{"compound": "amorphous HfO2 with 6.7 OH per nm²", "system": "reaction [C2H3O2]* + Ru(tmm)(CO)3 → [C2H3O2]Ru(tmm)(CO)2* + CO (Ru(tmm)(CO)3 = tricarbonyl(trimethylenemethane)ruthenium) at a full inhibitor layer of acetic acid (bound by AcOH + OH* → C2H3O2* + H2O; 6.7 per nm²), 1.19 nm² cell, gas at 10 Pa", "method": "transition-state theory on HSE06-D3(BJ)//r2SCAN+rVV10", "remark": "not checked against measurements; one patch of a glass that a learned potential made; with estimated vibrations", "Arrhenius activation energy for desorption of the gaseous product at 250 °C [eV]": 0.20, "log10(k_des/s⁻¹) of the gaseous product at 250 °C": 12.0}
{"compound": "SiOCH, modeled as methylated amorphous SiO2 with 2.8 Si-CH3 and 1.4 OH per nm²", "system": "reaction O-H* + SiCl4 → O-SiCl3* + HCl, A = 1.45 nm², P = 10 Pa", "method": "transition-state theory on rev-vdW-DF2//r2SCAN+rVV10", "remark": "not checked against measurements; one patch of a glass that a learned potential made; the slab may have a lower form", "Arrhenius activation energy for desorption of the gaseous product at 250 °C [eV]": 0.14, "log10(k_des/s⁻¹) of the gaseous product at 250 °C": 12.4}
{"compound": "amorphous Si3N4 with 4.3×10¹⁴ cm⁻² NH2 and 4.3×10¹⁴ cm⁻² NH", "system": "reaction Ru(chd)(CO)3 → Ru(chd)(CO)2* + CO (Ru(chd)(CO)3 = tricarbonyl(1,3-cyclohexadiene)ruthenium) at a full inhibitor layer of acetic acid (bound by AcOH + NH2* → C2H3O2* + NH3; 4.3 per nm²), less one molecule per cell,, A = 1.16 nm², P = 10 Pa", "method": "transition-state theory on r2SCAN+rVV10", "remark": "not checked against measurements; its edge-sharing tetrahedra may be unusually reactive; one patch of a glass that a learned potential made; the slab has a lower form; with estimated vibrations", "Arrhenius activation energy for desorption of the gaseous product at 250 °C [eV]": 0.22, "log10(A_des / s⁻¹) for the gaseous product at 250 °C": 14.0, "log10(k_des/s⁻¹) of the gaseous product at 250 °C": 11.9}
{"compound": "amorphous TiO2 with 4.1 OH per nm²", "system": "reaction [C4H9S]* + Ti(NMe2)4 → NMe2* + [C4H9S]Ti(NMe2)3 (Ti(NMe2)4 = tetrakis(dimethylamido)titanium) at a full inhibitor layer of butanethiol (bound by BuSH + OH* → C4H9S* + H2O; 2.7 per nm²), 1.46 nm² cell, gas at 10 Pa", "method": "transition-state theory on HSE06-D3(BJ)//r2SCAN+rVV10", "remark": "not checked against measurements; in the adsorbed product the ligand only bridges to the surface; one patch of a glass that a learned potential made; with estimated vibrations", "Arrhenius activation energy for desorption of the gaseous product at 250 °C [eV]": 1.71, "log10(k_des/s⁻¹) of the gaseous product at 250 °C": 7.4}
{"compound": "OH-terminated amorphous Ta2O5 (4.7 OH nm⁻²)", "system": "reaction O-H* + Ru(EtCp)2 → O-Ru(EtCp)* + EtCpH (Ru(EtCp)2 = bis(ethylcyclopentadienyl)ruthenium) at a full inhibitor layer of bis(dimethylamino)dimethylsilane (bound by SiMe2(NMe2)2 + H* → SiC4H12N* + C2H7N; 3.1 per nm²), less one molecule per cell,, A = 1.27 nm², P = 10 Pa", "method": "transition-state theory on r2SCAN+rVV10", "remark": "not checked against measurements; one patch of a glass that a learned potential made; the slab has a lower form; with estimated vibrations", "Arrhenius activation energy for desorption of the gaseous product at 250 °C [eV]": 1.24, "log10(A_des / s⁻¹) for the gaseous product at 250 °C": 19.6, "log10(k_des/s⁻¹) of the gaseous product at 250 °C": 7.7}
{"compound": "OH-terminated amorphous Al2O3 (7.2 OH nm⁻²)", "system": "reaction [C4H12NSi]* + Mo(MeCp)(CO)2(NO) → [C4H12NSi]Mo(MeCp)(CO)(NO)* + CO (Mo(MeCp)(CO)2(NO) = dicarbonyl(methylcyclopentadienyl)(nitrosyl)molybdenum) at a full inhibitor layer of bis(dimethylamino)dimethylsilane (bound by SiMe2(NMe2)2 + H* → SiC4H12N* + C2H7N; 1.8 per nm²), A = 1.11 nm², P = 10 Pa", "method": "transition-state theory on optB88-vdW//r2SCAN+rVV10", "remark": "not checked against measurements; one patch of a glass that a learned potential made; the slab has a lower form; with estimated vibrations", "Arrhenius activation energy for desorption of the gaseous product at 250 °C [eV]": 0.15, "log10(k_des/s⁻¹) of the gaseous product at 250 °C": 12.4}